Ba3Al2Se6 in C2/c by r2SCAN+rVV10 -> NN Al–Se separation 2.35 Å, NN Ba–Se separation 3.22 Å